## Si(100)-(2×1):Br with one Br per dimer Si atom, one impact of a neutral 35 eV Ar atom, incident along the surface normal, aim point 0.1 Å from the topmost Si, trajectory 0.77 Å from Br (2.1 Å above the top) and 0.10 Å from a top Si, T = 0 K
PBEsol on r2SCAN geometries results
remark: not checked against measurements; a longer run might end differently; one trajectory, not a mean
energy of the relaxed post-impact slab and all outgoing species at rest, relative to the initial slab plus the isolated projectile: 2.17 eV